chalcopyrite-ordered GaSb0.5As0.5, pair: As Sb | PET-MAD scaled to r2SCAN+rVV10, in a cluster expansion on structures that the potential relaxed and DFT didn't | order–disorder transition temperature from an MLIP-based cluster expansion scaled to DFT: 280 K | complete disordering temperature (MLIP-based cluster expansion, scaled to DFT): 290 K | antisite defect fraction xAS(1000 K) from a DFT-scaled MLFF cluster expansion: 49.9 % | ordering energy ΔE_ord (CE of a machine-learned interatomic potential, with scaling to DFT): 9 meV/atom
Tb3Cu4Sn2Ge2 in Immm, pair: Ge Sn | PET-OMat scaled to r2SCAN, in a cluster expansion on structures that the potential relaxed and DFT didn't | order–disorder transition temperature from an MLIP-based cluster expansion scaled to DFT: 1610 K | antisite defect fraction xAS(1000 K) from a DFT-scaled MLFF cluster expansion: 9.4 % | ordering energy ΔE_ord (CE of a machine-learned interatomic potential, with scaling to DFT): 35 meV/atom